Calculated properties

ZnO (P63mc) with Ti on 2.08% of the Zn sites (8.8×10²⁰ cm⁻³) (periodic array of neutral dopants, at the undoped r2SCAN lattice, no spin-orbit coupling) was studied in TASK on r2SCAN geometries (remark: not checked against measurements), where its mean energy of the second-lowest majority-spin Ti d level in the conduction band (above the valence band edge) equals 4.77 eV, its bottom of the second-lowest majority-spin Ti d level in the conduction band (above the valence band edge) equals 4.41 eV, its top of the second-lowest majority-spin Ti d level in the conduction band (above the valence band edge) equals 5.32 eV, its filling of the second-lowest majority-spin Ti d level in the conduction band equals 0.0 % and its share on Ti of the second-lowest majority-spin Ti d level in the conduction band equals 53 %.
InGaZnO4 (R3m) with Ti on 11.1% of the Zn sites (1.4×10²¹ cm⁻³) (crystal with Ga and Zn in separate layers, periodic array of neutral dopants, at the undoped r2SCAN lattice, no spin-orbit coupling) was studied in TASK on r2SCAN geometries (remark: not checked against measurements), where its mean energy of the second-lowest majority-spin Ti d level in the conduction band (above the valence band edge) equals 4.63 eV, its bottom of the second-lowest majority-spin Ti d level in the conduction band (above the valence band edge) equals 4.60 eV, its top of the second-lowest majority-spin Ti d level in the conduction band (above the valence band edge) equals 4.73 eV, its filling of the second-lowest majority-spin Ti d level in the conduction band equals 0.0 % and its share on Ti of the second-lowest majority-spin Ti d level in the conduction band equals 76 %.
Within DFT-r2SCAN, Ti-doped InGaZnO4 (R3m, 11.1% of In sites substituted, 1.4×10²¹ cm⁻³) (Ga and Zn on separate crystal planes, periodically arranged neutral dopants, cell fixed to the undoped r2SCAN one, spin-orbit interaction omitted) (remark: not checked against measurements; its carriers are neither clearly free nor bound) is found to have a mean energy of the second-lowest majority-spin Ti d level in the conduction band (above the valence band edge) of 3.33 eV, a bottom of the second-lowest majority-spin Ti d level in the conduction band (above the valence band edge) of 3.33 eV, a top of the second-lowest majority-spin Ti d level in the conduction band (above the valence band edge) of 3.34 eV, a filling of the second-lowest majority-spin Ti d level in the conduction band of 0.0 % and a share on Ti of the second-lowest majority-spin Ti d level in the conduction band of 75 %.